Simulation summary

- C10H9BrN2O3 (space group P-1): r2SCAN+rVV10 shifted to the HSE06 gap Abbe coefficient 5.4
- C22H26CdCl2N6O12 (space group #2): r2SCAN+rVV10 shifted to the HSE06 gap Abbe coefficient 9.9
- C10H5FN2 (space group #2): r2SCAN+rVV10 shifted to the HSE06 gap Abbe coefficient 7.7
- C16H12CdN10O6 (space group P-1): r2SCAN+rVV10 shifted to the HSE06 gap Abbe coefficient 9.9
- Ba1 Cu1 O2 (space group #63): r2SCAN shifted to the HSE06 gap Abbe coefficient 8.4
- Br1 Cs1 F1 (space group #139): r2SCAN+rVV10 shifted to the HSE06 gap Abbe coefficient 20
- C16H12 (space group #14): r2SCAN+rVV10 shifted to the HSE06 gap Abbe coefficient 9.6
- C21H14NOP (space group P21): r2SCAN+rVV10 shifted to the HSE06 gap Abbe coefficient 7.4
- C8H10O4 (space group #2): r2SCAN+rVV10 shifted to the HSE06 gap Abbe coefficient 11
- Be1 C1 N2 (space group #119): r2SCAN shifted to the HSE06 gap Abbe coefficient 42
- C24H20CdN10O6 (space group #2): r2SCAN+rVV10 shifted to the HSE06 gap Abbe coefficient 7.1